AuOF (R-3) by r2SCAN+D4 → volume per atom 15 A^3/atom
ZrTa6B14 (P6/m) by r²SCAN → net magnetic moment μ 0.0 μB/atom
BaNiP (barium nickel phosphide) (Pnma) by r²SCAN → calculated energy gap 0.0 eV
LaNiBi (P4/nmm) by r2SCAN+rVV10 → net magnetic moment μ 0.0 μB/atom
intermetallic CeCuPb (P6_3mc) by r²SCAN → volume per atom 24 A^3/atom
TaO(AsO4) (P4/n) by r²SCAN → density 6.43 g/cc, decomposition energy ΔEd (compound minus competing phases) 6 meV/atom, atomisation energy per atom 5.79 eV/atom
Zr4NbTe4 (zirconium niobium telluride) (I4/m) by r²SCAN → formation energy -0.9 eV/atom
intermetallic HfTi2(20-21) surface (P6/mmm) by r²SCAN → surface energy σ 2.0 J/m²
Hg2GeO4 (Ccce) by r2SCAN+rVV10 → net magnetic moment μ 0.0 μB/atom
Al/H/2-layer GaP/Si(110) stack by our DFT code (r2SCAN) → electron barrier Φe 0.138 eV
Σ3(111) grain boundary in iron decorated with tin and zinc by VASP (PBEsol) → GB segregation energy -1.03 eV per solute, grain boundary expansion 1.26 angstrom
BeNiF6 (beryllium nickel fluoride) (P-1) by HSE06 → calculated minimum direct band gap 2.45 eV
U2RuC2 (I4/mmm) by r²SCAN → site magnetic moment (max.) 0.90 Bohr magnetons, absolute DOS spin polarization at EF 53 %
GaAs, doped with 10^20.65 cm⁻³ Zn and 10^20.05 cm⁻³ Te, grown at 1000 °C with anion share 0.7 and 10^−1.5 bar of hydrogen, annealed at 425 °C by our DFT code (r2SCAN) → log10 p (cm^-3) 20.52, base-10 logarithm of the compensating charge per cubic centimeter 19.38, log10 concentration at the solubility limit (at./cm³) 14.81, supersaturation expressed as a chemical potential difference -0.108 eV
ZnTe doped to 10^19.33 cm⁻³ with arsenic and grown at 1000 °C with the anion chemical potential a fraction 0.42 of the way from the anion-poor to the anion-rich limit by HSE (33% exchange) with PBEsol spin-orbit shift → acceptor transition level relative to the VBM 0.0481 eV
TlOCl (C2/m) by r2SCAN+rVV10 → net magnetic moment μ 0.0 μB/atom
H in W with 4 ppm vacancies at 480 °C by PBE with harmonic solubility and trapping → log10 of the apparent Sieverts constant in mol m⁻³ Pa^(−1/2) -3.28
CsSrPd3Sb3 (C2/m) by r²SCAN → net magnetic moment μ 0.0 μB/atom
Na3YBr6 (sodium yttrium bromide) (Fddd) by r2SCAN+rVV10 → net magnetic moment μ 0.0 μB/atom
AgTe (silver telluride) (Fm-3m), (111) facet by r²SCAN → surface energy σ 0.4 J/m²
Cu2Ge5Te4Se8 (I-4) by r²SCAN → volume per atom 28 A^3/atom
Pd8Sb (I4/mmm) by r²SCAN → formation energy -0.2 eV/atom
charge-neutral SV in 3C-SiC with carbon in the cap position and tin in the back position at an applied strain of (−2, +2, +2)% by VASP (PBE) → D 1515 MHz, rhombic zero-field splitting parameter E 178 MHz, ¹³C isotropic hyperfine constant a at the C1 site 42.3 MHz, electron–nuclear dipolar coupling b for the ¹³C nucleus at C1 14.4 MHz
CeThN3H (P3m1) by r2SCAN+rVV10 → formation energy -1.5 eV/atom
K3Au3As2 (R-3m) by r2SCAN+rVV10 → formation energy -0.5 eV/atom
Cu2O, doped with 10^17.5 cm⁻³ Mg, grown at 890 °C with anion share 1 by our DFT code (r2SCAN) → acceptor transition level relative to the VBM 0.145 eV
SiGe alloy (Ge content: 27%, Al concentration: 10^20.2/cm³, growth: 600 °C in 10^−1 bar hydrogen, post-growth anneal: 300 °C) by HSE (25% exact exchange in Si, 33% in Ge) defect energies in mass action (remark: in holes, at the solubility limit) → common logarithm of the doping limit per cubic centimetre 18.77
Tm2AlSi2 (thulium aluminum silicide) (Immm) by r²SCAN (remark: 4f moments left out) → net magnetic moment μ 0.0 μB/atom
strained SiC:P with N_P = 3×10¹³ cm⁻³ and ε = +0.6% by VASP (PBEsol) (remark: the next with an even envelope) → splitting ΔE to the next level 32.2 meV
intermetallic Au2InGa2Pb (R3m) by r2SCAN+rVV10 → net magnetic moment μ 0.0 μB/atom
DyMo2Ga4 (I4/mmm) by r²SCAN → volume per atom 17 A^3/atom
intermetallic Ta2MoSn (Fm-3m) by r2SCAN+rVV10 → net magnetic moment μ 0.0 μB/atom